rev-vdW-DF2 predicts that the band of the Si-H stretch of SiH bonded to three Si (one mode per cell) at the reacting site before the step Si-H* + HfCl4 → Si-HfCl3* + HCl on Si(111) with each topmost Si atom capped by a single H (supercell cross-section 1.2 nm²) has a mean length of the stretching bonds of 1.508 Å.